DFT results

Formula & Space group & System & Functional & Remark & Result \\
\hline
Ag₂SnSeS₂ & Cmc2₁ & H interstitial defect & HSE06 hybrid DFT & - & (1+/0) defect level above the top of the valence band 1.03 eV; (1+/0) defect level below the bottom of the conduction band 0.01 eV \\
CeSiO4 & I41/amd & interstitial O & HSE06 hybrid DFT & - & (2+/1+) defect level above the top of the valence band 0.67 eV; (2+/1+) defect level below the bottom of the conduction band 2.51 eV; (1+/0) defect level above the top of the valence band 1.04 eV; (1+/0) defect level below the bottom of the conduction band 2.14 eV; (0/2−) defect level above the top of the valence band 3.07 eV; (0/2−) defect level below the bottom of the conduction band 0.11 eV \\
Ba₂Hf₃O₈ & C2/m & native Hf interstitial & DD-RSH-CAM & - & (4+/3+) defect level above the top of the valence band 5.06 eV; (4+/3+) defect level below the bottom of the conduction band 2.21 eV; (3+/2+) defect level above the top of the valence band 6.24 eV; (3+/2+) defect level below the bottom of the conduction band 1.02 eV \\
zircon (ZrSiO₄) & - & Si-on-Zr antisite defect & DD-RSH-CAM & - & (0/1−) defect level above the top of the valence band 5.98 eV; (0/1−) defect level below the bottom of the conduction band 2.04 eV; (1−/2−) defect level above the top of the valence band 6.28 eV; (1−/2−) defect level below the bottom of the conduction band 1.74 eV \\
Ga₇AlSb₈ & F4̄3m & native Ga interstitial & HSE06 hybrid DFT & further charges may be stable & (1+/0) defect level above the top of the valence band 0.93 eV; (1+/0) defect level below the bottom of the conduction band 0.00 eV \\
alpha-As₂Se₃ & - & missing Se atom, site 4e at 0.13 0.62 0.6 & DD-RSH-CAM & further charges may be stable & (2+/0) defect level above the top of the valence band 0.47 eV; (2+/0) defect level below the bottom of the conduction band 1.77 eV; (0/2−) defect level above the top of the valence band 1.91 eV; (0/2−) defect level below the bottom of the conduction band 0.34 eV \\
InAlP₂ & I4̄2d & P-on-In antisite defect & r2SCAN with HSE06 band edges & - & (2+/1+) defect level above the top of the valence band 0.92 eV; (2+/1+) defect level below the bottom of the conduction band 1.44 eV; (1+/0) defect level above the top of the valence band 1.28 eV; (1+/0) defect level below the bottom of the conduction band 1.07 eV; (0/1−) defect level above the top of the valence band 2.00 eV; (0/1−) defect level below the bottom of the conduction band 0.35 eV \\
AgGaTeSe & Cc & Te vacancy & HSE06 hybrid DFT & - & (2+/0) defect level above the top of the valence band 0.45 eV; (2+/0) defect level below the bottom of the conduction band 0.84 eV; (0/1−) defect level above the top of the valence band 0.92 eV; (0/1−) defect level below the bottom of the conduction band 0.37 eV; (1−/2−) defect level above the top of the valence band 1.17 eV; (1−/2−) defect level below the bottom of the conduction band 0.13 eV \\
HfZrO₄ & Pc & missing Hf atom paired with a H interstitial defect, an ordered alloy & r2SCAN meta-GGA & the host may rearrange around v_Hf–H_i(0) & (0/1−) defect level above the top of the valence band 0.87 eV \\
SrTiO₃ & Imma & N at the O position, site 8g at 0.25 0.51 0.25 & HSE06 hybrid DFT & further charges may be stable; By its imaginary polar vibration the perfect crystal would distort at 0 K, and these numbers are for the undistorted form & (3+/2+) defect level above the top of the valence band 1.11 eV; (3+/2+) defect level below the bottom of the conduction band 2.28 eV; (2+/1−) defect level above the top of the valence band 1.60 eV; (2+/1−) defect level below the bottom of the conduction band 1.78 eV \\
α-quartz SiO2 & P3221 & C on O's site next to Hf on Si's site & PBE0 & C_O–Hf_Si(+1) may not be converged; the host may rearrange around C_O–Hf_Si(+1) & (1+/0) defect level above the top of the valence band 3.49 eV \\
ZrS2 & P63mc & interstitial Li & r2SCAN+rVV10 with HSE06 band edges & - & (1+/0) defect level above the top of the valence band 1.76 eV; (1+/0) defect level below the bottom of the conduction band 0.02 eV \\